BaPbGeO4 (P212121), at a temperature of 600 K
functional: DFT-r2SCAN
lattice thermal conductivity: 0.81 W/(m K)
isotopically pure lattice thermal conductivity: 0.81 W/(m K)
lattice thermal conductivity in 100 nm grains: 0.73 W/(m K)
lattice thermal diffusivity: 0.36 mm²/s
isochoric heat capacity: 2.23 MJ/(m³ K)
heat capacity weighted anharmonic linewidth percent of frequency: 7.9

β-manganese selenide, at a temperature of 300 K
functional: DFT-r2SCAN
lattice thermal conductivity: 13 W/(m K)
isotopically pure lattice thermal conductivity: 13 W/(m K)
lattice thermal conductivity in 100 nm grains: 5.4 W/(m K)
lattice thermal diffusivity: 8.0 mm²/s
isochoric heat capacity: 1.58 MJ/(m³ K)
heat capacity weighted anharmonic linewidth percent of frequency: 1.7

NiAl2S4 (P4122), at 600 K
functional: DFT-r2SCAN
lattice thermal conductivity (a): 5.9 W/(m K)
lattice thermal conductivity (b): 5.9 W/(m K)
lattice thermal conductivity (c): 6.3 W/(m K)

silver plumbite (Ag2PbO2) (C2/c), at a temperature of 300 K
functional: DFT-r2SCAN
lattice thermal conductivity (a): 2.6 W/(m K)
lattice thermal conductivity (b): 1.7 W/(m K)
lattice thermal conductivity (c): 2.4 W/(m K)

MgPd2PtO6 (Cmmm), at a temperature of 600 K
functional: DFT-r2SCAN
lattice thermal conductivity: 11 W/(m K)
isotopically pure lattice thermal conductivity: 11 W/(m K)
lattice thermal conductivity in 100 nm grains: 6.9 W/(m K)
lattice thermal diffusivity: 3.1 mm²/s
isochoric heat capacity: 3.43 MJ/(m³ K)
heat capacity weighted anharmonic linewidth percent of frequency: 2.7

Ba3AgSbO6 (R-3c), at a temperature of 300 K
functional: DFT-r2SCAN
lattice thermal conductivity: 1.9 W/(m K)
isotopically pure lattice thermal conductivity: 1.9 W/(m K)
lattice thermal conductivity in 100 nm grains: 1.5 W/(m K)
lattice thermal diffusivity: 0.90 mm²/s
isochoric heat capacity: 2.11 MJ/(m³ K)
heat capacity weighted anharmonic linewidth percent of frequency: 3.5

Gd2GeB2O8 (Pbcn), at 300 K
functional: DFT-r2SCAN
lattice thermal conductivity: 5.9 W/(m K)
isotopically pure lattice thermal conductivity: 6.0 W/(m K)
lattice thermal conductivity in 100 nm grains: 3.7 W/(m K)
lattice thermal diffusivity: 2.4 mm²/s
isochoric heat capacity: 2.49 MJ/(m³ K)
heat capacity weighted anharmonic linewidth percent of frequency: 1.1

ZnNi4O5 (Immm), at a temperature of 600 K
functional: r²SCAN+U
lattice thermal conductivity (a): 11 W/(m K)
lattice thermal conductivity (b): 10 W/(m K)
lattice thermal conductivity (c): 9.4 W/(m K)

YHfSbO6 (P-31c), at a temperature of 600 K
functional: DFT-r2SCAN
lattice thermal conductivity: 4.2 W/(m K)
isotopically pure lattice thermal conductivity: 4.2 W/(m K)
lattice thermal conductivity in 100 nm grains: 3.1 W/(m K)
lattice thermal diffusivity: 1.4 mm²/s
isochoric heat capacity: 2.90 MJ/(m³ K)
heat capacity weighted anharmonic linewidth percent of frequency: 2.7

Ba3(PSe4)(PO4) (P-1), at 300 K
functional: DFT-r2SCAN
lattice thermal conductivity (a): 0.42 W/(m K)
lattice thermal conductivity (b): 0.51 W/(m K)
lattice thermal conductivity (c): 0.34 W/(m K)

Cs2Sb3O(PO4)3 (P-1), at a temperature of 300 K
functional: DFT-r2SCAN
lattice thermal conductivity: 0.59 W/(m K)
isotopically pure lattice thermal conductivity: 0.59 W/(m K)
lattice thermal conductivity in 100 nm grains: 0.57 W/(m K)
lattice thermal diffusivity: 0.35 mm²/s
isochoric heat capacity: 1.68 MJ/(m³ K)
heat capacity weighted anharmonic linewidth percent of frequency: 5.9

CaPdF4 (I4/mcm), at a temperature of 600 K
functional: DFT-r2SCAN
lattice thermal conductivity: 3.1 W/(m K)
isotopically pure lattice thermal conductivity: 3.1 W/(m K)
lattice thermal conductivity in 100 nm grains: 2.6 W/(m K)
lattice thermal diffusivity: 1.0 mm²/s
isochoric heat capacity: 2.96 MJ/(m³ K)
heat capacity weighted anharmonic linewidth percent of frequency: 5.8